First-principles data

Compound	Space group	Theory	Remark	ΔHf [eV atom⁻¹]
tetragonal zirconium nickel silicide Zr₂NiSi₂	P4/mbm	DFT (LDA)	doubtful: it includes the strain energy of another functional's geometry	-0.87